Formula; Space group; System; Theory; Remark; Result; measured
CaAl2Si2-type BaMg2As2; P-3m1; arsenic 3d core state, reference: arsenic, in space group 166; r²SCAN; -; "core-level binding energy referenced to the VBM 39.35 eV; core-level shift -2.35 eV; core-level shift in the initial-state approximation -2.86 eV; screening contribution to ΔE_B 0.51 eV"; -
calcium metatantalate; C2/m; at 300 K; r²SCAN; -; "median v_g of heat-carrying phonons along the direction of lowest κ 1.4 km/s; median relaxation time τ of the heat carriers in the most thermally resistive direction 12 ps"; -
NdP5; P21/m; at 600 K; r²SCAN; -; "frequency ω at which the normalized cumulative κ_L of 100 nm grains reaches 50% 67 cm⁻¹; frequency ω at which the normalized cumulative κ_L of 100 nm grains reaches 90% 160 cm⁻¹"; -
MnC6H2O4N2·2H2O; P-1; -; r2SCAN+rVV10 and HSE06; -; "high-frequency dielectric constant ε_∞ 2.85; ε_ionic 1.93; optical index n 1.69; optical anisotropy Δn 0.373; sub-bandgap reflectance 0.065; clamped-ion polarisability 17.9 Å³ per formula unit"; -
cubic perovskite strontium manganese trioxide; -; -; r2SCAN+U; -; net magnetization 0.00 μB per atom; -
AgCd2InSe4; I-42m; at 300 K; r2SCAN+rVV10; -; "median free path ℓ of the phonons that carry heat 34 nm; thermal-conductivity-weighted median phonon group velocity 1.6 km/s; median phonon scattering time for heat-carrying modes 22 ps"; -
LiScSe2; R-3m; -; r²SCAN; -; "root-mean-square displacement of lithium along the c axis at 298 K 0.171 Å; u_rms,⊥c(Li, 298 K) 0.181 Å; root-mean-square displacement of scandium along the c axis at 298 K 0.104 Å; u_rms,⊥c(Sc, 298 K) 0.088 Å; root-mean-square displacement of selenium along the c axis at 298 K 0.092 Å; u_rms,⊥c(Se, 298 K) 0.088 Å"; -
wurtzite-stannite Ag2HgSnSe4; -; -; r2SCAN+SOC; The undoped crystal's own electrons and holes change the coefficient by 10 μV/K or more up to 10¹⁹ per cm³ at 300 K, up to 10²⁰ at 600 K and up to 10²⁰ at 900 K, and the second set's often at heavier doping and lower temperature too. Those values, of which some even have their sign reversed, hang on the gap, and on giving electrons and holes the same relaxation time. r2SCAN usually makes a gap too narrow. HSE06 gives these bands a gap of 0.41 eV; "intrinsic carrier density at room temperature 1.4e+18 per cm³; intrinsic carrier density at 600 K 5.3e+18 per cm³; intrinsic carrier density at 900 K 1.3e+19 per cm³"; -
NaGe3P3; Pmc2_1; -; r²SCAN; -; "Fröhlich polaron constant α of conduction electrons 0.396; electron polaron binding energy 11 meV; polaronic electron mass 0.42 mₑ; average LO phonon energy 27 meV"; -
CuMg2InS4; I-42m; -; r²SCAN; -; "hole Fröhlich polaron binding energy 67 meV; binding energy E_b of the Frohlich electron polaron 22 meV"; -
radium difluoride; Fm-3m; -; r²SCAN; -; "energy above hull (E_hull) 0.0 meV/atom; cohesion energy 5.15 eV atom⁻¹; volumetric mass density 6.72 g cm⁻³; formation energy with SOC -4.069 eV atom⁻¹"; density = 6.75 g/cm³ (C1)
strontium dodecaaluminate; P6_3mc; -; r²SCAN; -; specific heat at constant volume at 298 K 0.720 J g⁻¹ K⁻¹; -
NaSO2; P2/c; -; r²SCAN; without LO-TO splitting; maximum zone-center phonon frequency (no LO-TO splitting) 1074 cm⁻¹; -
ordered CaTe0.8S0.2; Immm; -; r2SCAN+rVV10; -; "NN Ca–S separation 2.93 Å; NN Ca–Te separation 3.09 Å"; -
CsSnS3; P-1; at 300 K; r2SCAN+rVV10; -; "cutoff frequency for 50% of the phonon heat transport 26 cm⁻¹; cutoff frequency for 90% of the phonon heat transport 144 cm⁻¹"; -
K3SbSeS3; R3c; -; r2SCAN+rVV10; -; specific heat at constant volume at 298 K 0.454 J g⁻¹ K⁻¹; -
Bi3O3S; R-3; -; r²SCAN; -; heat of formation -0.93 eV atom⁻¹; -
Dy3ReO7; C222_1; at 300 K; r²SCAN; -; "third-order force as a percentage of the second-order force for classical thermal displacements 15; 4ph percentage of the scattering rate of heat-carrying modes 9; percent of lattice heat conduction due to interband phonon tunneling 16"; -
PtSe; P4_2/mmc; -; r²SCAN; -; "average phonon frequency of the Pt atoms 121 cm⁻¹; average phonon frequency of the Se atoms 219 cm⁻¹"; -
TaGa2Al; I-4m2; -; r²SCAN; -; "temperature coefficient of resistance (TCR) at room temperature 0.38 % per K; resistivity ρ at T = 77 K 3.4 μΩ·cm; 8 nm wire resistivity at room temperature along the best of three axes 90 μΩ·cm; current-weighted MFP at room temperature 27 nm; τ_Drude (300 K) 39 fs; electronic thermal conductivity LσT at room temperature (Wiedemann–Franz) 27 W/m·K"; -
C16H12MnN8; C2/c; -; r2SCAN+rVV10; -; "average second-order on-site IFC of Mn atoms 120 N/m; average second-order on-site IFC of C atoms 833 N/m; average second-order on-site IFC of N atoms 618 N/m; average second-order on-site IFC of H atoms 228 N/m"; -
Mg4NF5; C2/m; -; r²SCAN; -; "Fröhlich polaron constant α of conduction electrons 3.93; electron polaron binding energy 207 meV; polaronic electron mass 1.2 mₑ; average LO phonon energy 50 meV"; -
americium(III) arsenate; I4_1/a; -; r²SCAN; -; "average second-order on-site IFC of Am atoms 195 N/m; average second-order on-site IFC of As atoms 727 N/m; average second-order on-site IFC of O atoms 244 N/m"; -
NaI·2H2O; P-1; -; HSE; -; "high-frequency dielectric constant ε_∞ 2.53; optical index n 1.59; optical anisotropy Δn 0.032; sub-bandgap reflectance 0.052; clamped-ion polarisability 9.52 Å³ per formula unit"; -